Computed values

We ran an independent-particle absorption spectrum (r2SCAN, shifted to LDA's gap) on Ba2CdH6 (No. 225) (gap: own, wavelength: 589, thickness: 500) and found that its calculated energy of the absorption threshold above the fundamental gap is 0.18 eV, its spread of the absorption onset energy E_onset between polarisations is 0.00 eV, its α(589 nm) is 4.78 per μm and its theoretical maximum solar cell efficiency for a film 500 nm thick is 27.0 %.